Simulation summary

DFT (r2SCAN) run on Sr2Sb2O2S3 [C2/m], (001) biaxial strain, ε = +1.2% finished: lattice parameter a = 13.16 angstrom, lattice constant b = 3.952 angstrom, c lattice constant = 9.488 angstrom, calculated density = 4.507 g/cm^3, average nearest-neighbor distance ⟨dNN⟩ = 2.334 angstrom, minimum distance from S to its nearest neighbors = 2.718 angstrom